Computed values

4H-SiC, boron on the silicon site next to interstitial fluorine, 4H polytype, charge -1, spin 1/2, on the quasi-cubic site of Si, about C1 symmetry, nucleus: C with 4 Si at 1.88 to 1.91 Å, 3.31 Å from the atom with the most spin by HSE06 (remark: this charge is never the stable one) => ¹³C hyperfine tensor eigenvalue with the smallest absolute value 20.8 MHz, A(¹³C) principal value (second largest in magnitude) 21.0 MHz, largest-magnitude principal value of the ¹³C hyperfine tensor 28.9 MHz, core contribution to A<sub>iso</sub>(¹³C) -2.22 MHz
w-AlN, sulfur on the nitrogen site next to silicon on the aluminum site, most favourable atomic arrangement for each defect charge by r2SCAN (remark: not checked against measurements) => Ω<sub>rel</sub> for q = +1 with E<sub>F</sub> at the valence-band maximum 11.2 Å^3, relaxation volume in charge state +1 with the Fermi level at the conduction band minimum 18.0 Å^3, dΔE_f/dε for (001) in-plane biaxial strain (positive in tension), q = +1, ε<sub>F</sub> = 0 at the VBM -83 meV/%, dE_f/dε for uniaxial stress ∥ [100] (ε > 0 in tension, q = +1, E<sub>F</sub> = E<sub>VBM</sub>, min. over orientations) -37 meV/%, maximum strain derivative of the defect formation energy over orientations, uniaxial tension along [100], charge state +1, Fermi level at the VBM -15 meV/%
amorphous 4:1:1 indium-gallium-zinc oxide, O atom (bonded to 2 In, 1 Ga and 1 Zn; 3.95 Å from the defect) at interstitial H (charge +1; as a hydroxyl; nearest metals In at 2.6 Å, In at 2.7 Å, In at 2.7 Å, In at 3.0 Å and In at 3.1 Å) by r2SCAN (remark: such values missed their lab check; a learned potential made the glass) => nuclear quadrupole coupling constant C_Q of ¹⁷O 3.94 MHz, electric field gradient asymmetry parameter 0.53
β-Si<sub>3</sub>N<sub>4</sub>, sulfur on the nitrogen site, N 2c site on the threefold axis, -1 charge state, free-carrier scattering neglected, defect concentration 1 × 10²⁰ cm⁻³, directionally averaged by HSE06 (partly with r2SCAN force constants) + T-matrix and Boltzmann transport (remark: the same calculation in r2SCAN missed its lab check on dopants that give free carriers; the defect's scattering is probably a little low; this method makes the pure crystal's conductivity far too high) => lattice thermal conductivity at room temperature with defect scattering from force-constant changes only 113 W/(m·K)
gaseous SeOF2, name: difluorooxoselenium by binary-encounter-Bethe (BEB) theory on G0W0 levels//ωB97X-D3(BJ) (remark: not checked against measurements) => electron collisional ionisation rate coefficient in a Maxwellian plasma with kT_e = 2 eV 3.8e-17 m³/s, electron collisional ionisation rate coefficient in a Maxwellian plasma with kT_e = 3 eV 5e-16 m³/s, electron collisional ionisation rate coefficient in a Maxwellian plasma with kT_e = 5 eV 4.8e-15 m³/s, electron collisional ionisation rate coefficient in a Maxwellian plasma with kT_e = 10 eV 3.3e-14 m³/s
aqueous-phase Si-N cleavage by HF + H<sub>3</sub>PO<sub>4</sub> in Si(NH<sub>2</sub>)(OH)<sub>2</sub>-N(SiH<sub>3</sub>)<sub>2</sub> (SiN cluster model), with 3 extra water molecules treated explicitly, 1 mol L⁻¹ preassembled etchant, via an associative pathway by PBE0-D3(BJ)/SMD//B3LYP-D4 (remark: this method missed its lab check; the change with temperature is unreliable; probably overstates the barrier, as another protonated group would leave first; ωB97M-V's Si-N barriers are far below those from measured etch rates) => per-bond log10 TST rate (rate in s⁻¹) for 1 M preassociated etchant at T = 80 °C 9.0, per-bond log10 TST rate (rate in s⁻¹) for 1 M preassociated etchant at T = 160 °C 9.5
initially bare Ag(100), after adsorbing 6.0 F per nm², 1.33 nm² cell by r2SCAN+rVV10 => total number of ruptured back bonds in the cell 0
thermal ALD of ZrSi2 on Si-terminated ZrSi2(021) (axes c < a < b) from Zr(N(CH3)2)4, then SiH3Cl, doses: 10 Pa for 2 s then 100 Pa for 10 s, with 5 s purges by a mean-field microkinetic model on optB88-vdW//rev-vdW-DF2 (worse than guessing on published processes) (remark: this model missed its lab check; growth from the precursor alone may be false; the model has no sink for the precursor's carbon, so any that stays limits growth; saturation is unsure, as dense layers rebuild the surface; unlimited, CVD-like growth from an endless supply of gas, with solid C favoured; the amount may depend on the film's assumed reach; the precursor alone deposits more if its residues can form a compound; the cycles swing, perhaps falsely, and their mean is taken) => net GPC (Si, 300 °C) 5.7 atoms/nm², net GPC (Zr, 300 °C) 3.8 atoms/nm²
a-InZnO (In:Zn = 1:2), Zn atom (with a share of the trapped electrons; neighbours O at 1.92 and 1.94 Å; nearest metal In at 2.69 Å; 1.75 Å from the defect) at an O vacancy (charge 0; the missing O was bonded to 1 In and 3 Zn; nearest metals Zn at 1.7 Å, In at 2.4 Å, Zn at 2.4 Å, Zn at 2.7 Å and Zn at 3.0 Å) by r2SCAN (remark: such values missed their lab check; a learned potential made the glass) => ⁶⁷Zn quadrupolar coupling constant C_Q 43.8 MHz, electric field gradient asymmetry parameter 0.10
amorphous 1:1:4 indium-gallium-zinc oxide, Zn atom (with a share of the trapped electrons; neighbours O at 1.97, 2.05 and 2.07 Å; nearest metal Zn at 2.50 Å; 1.58 Å from the defect) at an O vacancy with one H 2.9 Å away (charge -1; as H on metal; the missing O was bonded to 4 Zn; the metals nearest to the vacant site are Zn at 1.1 Å, Zn at 1.6 Å, Zn at 2.2 Å, Zn at 3.2 Å and Zn at 3.3 Å) by r2SCAN ΔSCF (remark: not checked against measurements; a learned potential made the glass; metals trap two of the electrons, and in HSE06 such forms are almost never as stable as charge +1; includes a lasting rearrangement of the glass; without the cell's charged background, about 0.2 eV higher per unit of positive charge) => Zn 2p BE shift vs. mean Zn BE of the defect-free film 0.07 eV
cubic Y<sub>2</sub>O<sub>3</sub>, zinc on the yttrium site, 6-coordinate Y site, mean Y–O bond length 2.28 Å, spin-only moments 3 μB (charge +2) and 2 μB (charge +1), charge +1 in a higher-lying local minimum by DD-r2SCAN (remark: the same atoms are lower as another defect; the spin is unsure; the host also self-traps holes; such values missed their lab check) => E<sub>abs</sub> for hole photoemission to the valence band from q = +2 (vertical) 2.59 eV
m-HfO<sub>2</sub>, sulfur on the oxygen site next to tantalum on the hafnium site, q = +1, 3-fold coordinated O site, host O–Hf bond lengths 2.04–2.14 Å by r2SCAN (remark: such values missed their lab check) => initial-state O 1s core-level binding energy shift relative to pristine bulk for an atom 2.2 Å from the defect center (3rd highest value among 3 inequivalent site types at that distance) 0.23 eV, initial-state ΔE<sub>B</sub>(O 1s) w.r.t. perfect crystal (one atom at r = 2.2 Å from defect center, 2nd highest value of 3 site types at this r) 0.42 eV, initial-state O 1s core-level binding-energy shift relative to the perfect crystal (single atom 2.2 Å from the defect center, highest value among 3 inequivalent sites at that distance) 0.83 eV, initial-state shift in O 1s core-electron binding energy (ΔCEBE) from its perfect-crystal value, for a single atom 2.3 Å from the defect center 0.38 eV, initial-state shift in O 1s core-electron binding energy (ΔCEBE) from its perfect-crystal value, for a single atom 2.9 Å from the defect center 0.72 eV, initial-state shift in O 1s core-electron binding energy (ΔCEBE) from its perfect-crystal value, for a single atom 3.1 Å from the defect center 0.74 eV
α-GeSe [Pnma], niobium on the germanium site, Δμ<sub>i</sub> = 0 for all elements, relative to the elemental phases by HSE06 (remark: a hybrid suits this metal reservoir poorly; not checked against measurements) => formation energy with the Fermi level at midgap 0.03 eV, preferred defect charge q with the electron chemical potential at mid-gap 0.00 e, E<sub>form</sub> at the VBM (q = +2) -0.56 eV, E<sub>form</sub> at the VBM (q = +1) -0.45 eV, E<sub>form</sub> at the VBM (q = 0) 0.03 eV, E<sub>form</sub> at the VBM (q = -1) 1.26 eV
vapor-phase ligand metathesis of SnCl<sub>2</sub> with BBr<sub>3</sub> giving SnBrCl and BBr<sub>2</sub>Cl by PBE0-D3(BJ)//ωB97X-D3(BJ) (remark: not checked against measurements) => relative enthalpy ΔH of the singlet TS in step 2 of 2 at 298 K (separated reactants as zero) -34.5 kJ mol⁻¹
HfZrO4 [Pc], Si on Hf's site next to interstitial O, polar orthorhombic phase, Hf and Zr in alternate (001) planes, charge +1, spin 1/2, about C1 symmetry, nucleus: Hf with 7 O at 2.02 to 2.28 Å, 3.1 Å from the atom with the most spin by DD-PBE0 on HSE06 geometries (remark: this charge is never the stable one) => spin density integrated over the atom's Voronoi cell 0.009 electrons
aqueous oxidation of the Si-Si bond of SiH2-SiH2 in the ring SiH2(SiH2)5 (a cluster model of amorphous silicon) by peracetic acid, 3 additional explicit water molecules, 1 M etchant, single-step oxidation by PBE0-D3(BJ)/SMD//B3LYP-D4 (remark: this method missed its lab check) => ΔG(separated reactants → reactant complex) at 25 °C 31.3 kJ mol⁻¹, Gibbs energy of the transition state relative to the separated reactants (2 Si-O bonds form, Si-Si breaks, O-O breaks and 4 H transfers, 25 °C) 104.5 kJ mol⁻¹, Gibbs energy ΔG of the post-reactive complex relative to the reactants at infinite separation (25 °C) -433.3 kJ mol⁻¹
TiSi [Pnma], silver impurity atoms dissolved, element-rich limits at μ<sub>i</sub> = μ<sub>i</sub>(pure element) or where a vacancy formation energy reaches zero, other compounds neglected by optB86b-vdW on r2SCAN geometries (remark: not checked against measurements) => Q<sub>int</sub> (equilibrium, Ti-rich, from the most stable site) 5.77 eV, Q<sub>int</sub> (equilibrium, Si-rich, from the most stable site) 4.86 eV
bulk PbF2 [Fm-3m], etch reaction PbF2(s) + 2 Hacac(g) → Pb(acac)2(g) + 2 HF(g) by ωB97M-V//r2SCAN+rVV10 (remark: only r2SCAN+rVV10 has a lab check's verdict) => overall reaction energy, normalised to the number of atoms removed 2.07 eV
bare Ta(110), surface Ta atom (bonded to 14 Ta, and to N of the adsorbate; 2.2 Å below the adsorbate-free surface's top heavy atom) beside adsorbed atomic N, coverage 0.81 per nm² by RPBE ΔSCF on r2SCAN+rVV10 geometries => binding energy of the Ta 4f7/2 photoemission line (zero at the Fermi level, calibrated using one measured line) 21.99 eV, Ta 4f7/2 CLS relative to the substrate component 0.42 eV
Ga-adatom-stabilized clean GaN(000-1)-(2×2) surface, reaction NH2N(CH3)2(g) → NH2* + N(CH3)2* (dissociative adsorption; NH2 goes to the N rest atom and N(CH3)2 to the Ga adatom) at an adatom and the nearest rest atom (bare Ga and bare N), A = 1.05 nm² per surface cell by HSE06-D3(BJ)//r2SCAN+rVV10 (remark: r2SCAN+rVV10 missed its lab check on barriers) => activation energy from the adsorbed state 1.80 eV, transition-state energy relative to the separated reactants -0.35 eV, ΔE‡_rev 2.45 eV
a-GaZnO (Ga:Zn = 5:1), O atom (bonded to 3 Ga; 2.49 Å from the defect) at an O vacancy holding two H (charge 0; as two H on metals; the missing O was bonded to 3 Ga; nearest metals Ga at 1.7 Å, Ga at 1.9 Å, Ga at 2.0 Å, Ga at 3.2 Å and Zn at 3.2 Å) by HSE06 on r2SCAN geometries (remark: such values missed their lab check; a learned potential made the glass; includes a lasting rearrangement of the glass) => nuclear quadrupole coupling constant C_Q of ¹⁷O 5.61 MHz
Ta<sub>2</sub>AlC [P6<sub>3</sub>/mmc], cadmium on the aluminum site by RPBE on r2SCAN geometries (remark: not checked against measurements) => solution energy of Cd relative to bulk Cd and bulk Al 1.10 eV
polar Pca2_1 Hf<sub>0.5</sub>Zr<sub>0.5</sub>O<sub>2</sub>(001) slab between the O faces of two RuO<sub>2</sub>(100) electrodes shorted together, 8 cation planes thick, ordered alloy, rutile RuO2 strained to fit the film, abrupt single-domain model, polarization counted from cubic fluorite, with 1/2 O removed and 1/2 F added for each outermost cation at its top interface, polarized toward the top interface by RPBE on r2SCAN+rVV10 geometries (remark: not checked against measurements; an electrode reconstructed; sensitive to spin in the reference capacitor; the reference film became distorted at an interface) => Δ(E<sub>CBM</sub> − E<sub>F</sub>) at the top interface relative to the stoichiometric termination 0.07 eV
one F atom replacing one O atom in a-InGaZnO<sub>4</sub>, oxygen position formerly bound to gallium (1.89 Å), zinc (2.02 Å) and indium (2.18 Å) by DD-PBE0 (remark: a learned potential made the glass; not checked against measurements; one site in one model) => Fermi level, counted upwards from the conduction band minimum, at which the ion takes two electrons and parts into a neutral O vacancy and a distant ion (charge +1) 0.43 eV
Si(100)-(2×1), with one Br on each dimer atom, In atom (in C2H6In; bonded to 2 C, and to Br of the surface) of reacted InMe3 (split into C2H6BrIn (with Br from the slab, with no bond to the surface) and CH3 (on Si)), coverage 0.85 per nm² by r2SCAN ΔSCF on r2SCAN+rVV10 geometries (remark: not checked against measurements; other products may be lower) => binding-energy shift ΔE<sub>B</sub> of the In 3d5/2 peak from In with 3 C neighbours in trimethylindium vapour -0.60 eV, initial-state contribution to the In 3d5/2 core-level shift relative to In bonded to 3 C in gaseous InMe3 0.76 eV, final-state effect on the In 3d5/2 core-level binding-energy shift relative to In bonded to 3 C in gas-phase In(CH3)3 -1.36 eV
TiSi<sub>2</sub> [Cmcm], nickel diffusion via vacancies, replacing silicon, paired with a silicon vacancy, with a < c < b by optB86b-vdW on r2SCAN geometries (remark: not checked against measurements; activation energies built on it missed their lab check) => migration barrier within the (010) plane 1.25 eV, upper limit on the migration energy for diffusion in all three dimensions 2.29 eV, highest transition-state energy among the impurity hops, referenced to the ground-state impurity–vacancy complex 1.25 eV
zircon (ZrSiO<sub>4</sub>), lanthanum on the zirconium site, spin magnetic moments of 2 and 1 μB in charge states +1 and 0, respectively by r2SCAN (remark: less sure for a partly filled level; one charge would lose its carrier to a band; depends on the cell's size; this method missed its lab check) => (+/0) donor level above the valence band -0.11 eV, (+/0) donor level below the conduction band 5.35 eV
reaction Ru(acac)2(CO)2* → Ru(acac)2(CO)* + CO* on Al/Ru-terminated RuAl(110), acac: acetylacetonate by optB88-vdW//rev-vdW-DF2 (remark: the same calculation in rev-vdW-DF2 missed its lab check) => activation energy (E<sub>a</sub>) relative to the adsorbed reactant state 0.38 eV, apparent activation barrier, referenced to the gas-phase reactant -2.63 eV
rutile SnO2 [P42/mnm], Ga on Sn's site next to Sb on Sn's site, in its lowest form at each charge by HSE06 (remark: the pair may not be bound; the supercell may bias an open shell's anisotropy; not checked against measurements) => ΔE<sub>form</sub> at ε<sub>vol</sub> = +1.5% (hydrostatic), q = +2, E<sub>F</sub> at VBM 72 meV, formation energy at +2% (001) biaxial strain relative to the unstrained crystal, charge state +2, Fermi level at the valence band maximum 39 meV, strain-induced shift in formation energy for charge state q = +2 with E<sub>F</sub> at the valence band maximum, uniaxial stress along [100], ε = -1% -15 meV, strain-induced shift in formation energy for charge state q = +2 with E<sub>F</sub> at the valence band maximum, uniaxial stress along [100], ε = +1% 3 meV
α-Al<sub>2</sub>O<sub>3</sub>, lanthanum on the aluminum site next to silicon on the aluminum site, charge 0, spin 1/2, about C1 symmetry, nucleus: O with 1 Si at 1.72 Å and 3 Al at 1.92 to 2.09 Å, 1.72 Å from the atom with the most spin by HSE06 (remark: this charge is never the stable one; the sign means little, as η is near 1) => electric quadrupole interaction constant eQV_zz/h of O-17 3.07 MHz, asymmetry parameter η 0.98
H<sub>3</sub>PO<sub>4</sub>-aided breaking of the Si-Si bond by H2O under aqueous conditions in silicon modeled as the cluster SiH<sub>2</sub>F-SiH<sub>3</sub>, extra explicit waters: 3, etchant: 1 M, mechanism: associative by ωB97M-V/SMD//B3LYP-D4 (remark: this method missed its lab check; the vibrations don't confirm a saddle) => E<sub>elec</sub> of the Si–Si cleavage transition state TS2 relative to the sum of the isolated reactant energies 53.9 kJ mol⁻¹
α-AlF3(01-12) at its sixfold site, ligand transfer F* + Zn(CH3)2 → CH3* + ZnF(CH3), which hands CH3 to a top Al atom (originally bonded to 6 F), 1.92 nm² cell by r2SCAN+rVV10 (remark: not checked against measurements) => relative energy of the most stable bound configuration found, referenced to the separated reactants -1.63 eV, reaction energy from the most strongly bound state found to the separated products 2.62 eV